Ta4AlC3(0001)/rhombohedral Ga2O3(01-12) stack, lattice match 2; r²SCAN+rVV10 (remark: this method failed a lab check: work of separation); work of separation: 3.00 J/m²
RbLuS2(0001)/TiS2(0001) stack; r²SCAN+rVV10; work of separation: 0.546 J/m²; shortest distance across: 3.23 Å; interface dipole: -4.48 eV
1T'-MoTe2(001)/Co2B(110) stack; r²SCAN+rVV10; work of separation: 1.75 J/m²; shortest distance across: 2.50 Å; contact potential: -0.110 eV
MgAs4(100)/Si(100) stack, lattice match 2; r²SCAN+rVV10; work of separation: 1.16 J/m²; shortest distance across: 2.37 Å; interface dipole: -0.443 eV
AgInSe2(101)/Cu2O(110) stack, lattice match 2; r²SCAN+rVV10; work of separation: 0.943 J/m²; shortest distance across: 2.22 Å; interface dipole: 0.178 eV
PrPt2(111)/Ti2C(111) stack; r²SCAN+rVV10; work of separation: 3.75 J/m²; shortest distance across: 2.65 Å; contact potential: -0.639 eV
R-3c LaAlO3(10-14) on P21/c La2Si2O7(011); r²SCAN+rVV10; work of separation: 1.08 J/m²; shortest distance across: 2.28 Å; interface dipole: 1.99 eV
Cr(110) on NbN(001) (rock salt structure); r²SCAN+rVV10; work of separation: 2.87 J/m²; work of adhesion (at most twice the metal's surface energy): 2.87 J/m²; contact angle: 94.8 degrees; spacing: 1.57 Å
V2AlC(0001)/BaSnO3(100) stack; r²SCAN+rVV10 (remark: this method failed a lab check: work of separation); work of separation: 3.44 J/m²
Sb2Te(0001)/WC(10-11) stack; r²SCAN+rVV10; work of separation: 1.93 J/m²; shortest distance across: 2.64 Å; contact potential: 0.235 eV
NiGe(001)/Cu2CdSnS4(001) stack; r²SCAN+rVV10 (remark: this method failed a lab check: work of separation); work of separation: 0.969 J/m²
Os(0001) on rock salt-structured TaC(001); r²SCAN+rVV10; work of separation: 3.82 J/m²; work of adhesion (at most twice the metal's surface energy): 3.82 J/m²; contact angle: 87.2 degrees; spacing: 2.12 Å
SrSi6N8(100)/Li2Te(110) stack, lattice match 2; r²SCAN+rVV10; work of separation: 1.39 J/m²; shortest distance across: 1.95 Å; interface dipole: -0.139 eV
Cu2CdSnTe4(101)/ZnO(11-20) stack; r²SCAN+rVV10; work of separation: 0.691 J/m²; shortest distance across: 2.10 Å; interface dipole: -0.501 eV
R-3m RbHoO2(0001) on P63/m Si3N4(11-20); r²SCAN+rVV10; work of separation: 0.769 J/m²; shortest distance across: 2.96 Å; interface dipole: -6.23 eV
Zn3P2(001)/InGaAs2(001) [zincblende (100)] stack; r²SCAN+rVV10; work of separation: 0.722 J/m²; shortest distance across: 2.44 Å; interface dipole: 0.301 eV
MoC(10-11)/Au(111) stack, lattice match 2; r²SCAN+rVV10; work of separation: 3.11 J/m²; shortest distance across: 2.30 Å; contact potential: -1.24 eV
Fm-3m LiI(100) on Immm CsS(011); r²SCAN+rVV10; work of separation: 0.160 J/m²; shortest distance across: 3.88 Å; interface dipole: 0.149 eV
Ia-3 AgSbF6(110) on F-43m GaAs(110); r²SCAN+rVV10; work of separation: 0.416 J/m²; shortest distance across: 2.13 Å; interface dipole: 1.11 eV
CsF(100)/InN(11-20) stack; r²SCAN+rVV10; work of separation: 0.868 J/m²; shortest distance across: 2.31 Å; interface dipole: -3.20 eV
ThOSe(001)/MoSe2(0001) stack, lattice match 2; r²SCAN+rVV10; work of separation: 0.298 J/m²; shortest distance across: 3.63 Å; interface dipole: 0.0752 eV
AlB2-type YSi2(10-11)/hexagonal NbN(10-11) stack; r²SCAN+rVV10; work of separation: 3.02 J/m²; shortest distance across: 2.58 Å; contact potential: 0.519 eV
SnS2(0001)/KHgF3(100) stack; r²SCAN+rVV10; work of separation: 0.429 J/m²; shortest distance across: 2.59 Å; interface dipole: -0.500 eV
LaSe(100)/BaSe3(100) stack; r²SCAN+rVV10 (remark: this method failed a lab check: work of separation); work of separation: 2.05 J/m²
tetragonal ZrO2(100)/rhombohedral Ga2O3(01-12) stack, lattice match 3; r²SCAN+rVV10; work of separation: 2.00 J/m²; shortest distance across: 1.88 Å; interface dipole: -1.05 eV
HfTe2(0001)/Mo3B2(100) stack; r²SCAN+rVV10; work of separation: 1.55 J/m²; shortest distance across: 2.29 Å; contact potential: 0.985 eV
Te2O5(100)/BaAgP(0001) stack; r²SCAN+rVV10; work of separation: 1.98 J/m²; shortest distance across: 2.41 Å; interface dipole: 6.59 eV
La2Zr2O7(110)/LiI(110) stack; r²SCAN+rVV10; work of separation: 0.514 J/m²; shortest distance across: 1.82 Å; interface dipole: -1.09 eV
P-4m2 AlInAs2(100) [zincblende (110)] on Pm-3m BaSnO3(110), fit 2; r²SCAN+rVV10; work of separation: 1.87 J/m²; shortest distance across: 1.80 Å; interface dipole: 0.990 eV
Ta(110) on rutile-structured MgF2(100); r²SCAN+rVV10 (remark: this method failed a lab check: a work of adhesion's change between two substrates); work of separation: 0.720 J/m²; work of adhesion (at most twice the metal's surface energy): 0.716 J/m²; contact angle: 139 degrees
Zr(10-11)/CuAlS2(101) stack; r²SCAN+rVV10 (remark: this method failed a lab check: work of separation); work of separation: 2.36 J/m²
In(110)/YB4(001) stack; r²SCAN+rVV10; work of separation: 1.98 J/m²; shortest distance across: 2.51 Å; contact potential: 0.787 eV